Calculated properties

GGA-PBE gives N substituting for O (next to 3 Mg and 1 Zn) in MgZnO2 (P3m1) (under +0.8% of biaxial strain in the (0001) plane, 16.7% N) a net spin magnetic moment per cell of 1 μ_B.